Crystal	Space group	System	Method	Result
Ca$_3$SiO$_5$	P-43m	-	PBEsol	Poisson's ratio ν$_H$ in the Hill approximation 0.323; polycrystalline longitudinal sound velocity 7.327 km/s; v$_t$ (polycrystal) 3.746 km/s; Debye temperature from elastic constants 524.7 K
LiPtGa$_2$	Fm-3m	with the lattice vectors of LiPtAl$_2$	r²SCAN+rVV10	N(E) within ~0.2 eV of E$_F$ 0.226 states/eV per atom; mean carrier speed at the Fermi energy 10.88 10⁵ m/s
NbSi$_2$	Cmcm	under biaxial strain of +1.2% in the (001) plane	rSCAN	N(E) within ~0.2 eV of E$_F$ 0.384 states/eV per atom
Cd$_2$SeTe	I-42d	at 1 GPa	r²SCAN+SOC	V/N 31.2 Å³ per atom
Dy4Pt4BiSb3	P-43m	-	PET-OMat-S (machine-learned potential)	V/N 24.4 Å³ per atom
SnSi$_7$	Pmm2	at 1 GPa	LDA	calculated band gap 0.18 eV
ScInGa$_2$N$_4$	C2/m	-	B3PW91	calculated smallest valence-to-conduction band gap at the same k-point 3.337 eV
Ti$_4$TaCo$_3$	P4/mmm	ε_[110] = +0.8%, uniaxial	PET-OMat-S (machine-learned potential)	min. optical phonon freq. at Γ (imag. as negative) 64.72 cm⁻¹